First-principles data

formula  case  functional  remark  result
amorphous HfO2 film surface with an areal OH density of 6.7/nm²  reaction C2H5* + H2O → C2H6O + H* at a full inhibitor layer of iodoethane (bound by EtI → C2H5* + I*; 1.7 per nm²), 1.19 nm² slab cell, gas phase at 10 Pa  transition-state theory on r2SCAN+rVV10  this method missed its lab check on layers' densities and losses; one patch of a glass that a learned potential made; other bonds change too  Arrhenius activation energy of desorption of the gaseous product (250 °C) 0.96 eV; log10 of the prefactor of desorption of the gaseous product in s⁻¹ (250 °C) 17.4; log10 of the rate constant of desorption of the gaseous product in s⁻¹ (250 °C) 8.1
amorphous SiO2 film surface with an areal OH density of 4.1/nm²  reaction O-[C10H23Si]* + Hf(NMe2)4 → O-Hf(NMe2)3* + [C10H23Si]NMe2 (Hf(NMe2)4 = tetrakis(dimethylamido)hafnium) at a full inhibitor layer of (dimethylamino)dimethyl(octyl)silane (bound by SiMe2(nOct)(NMe2) + H* → SiC10H23* + C2H7N; 2.8 per nm²), less one molecule per cell,, 1.45 nm² slab cell, gas phase at 10 Pa  transition-state theory on optB88-vdW//r2SCAN+rVV10  not checked against measurements; a higher saddle may lie on the way; an unconfirmed saddle; one patch of a glass that a learned potential made; other bonds change too; the reference layer relaxed to a lower form; the separated products may be too high; the slab has a lower form; with estimated vibrations  log10 of the net rate per site in s⁻¹, ignoring competing reactions (150 °C) -24.2; log10 of the net rate per site in s⁻¹, ignoring competing reactions (250 °C) -20.8; log10 of the net rate per site in s⁻¹, ignoring competing reactions (350 °C) -18.4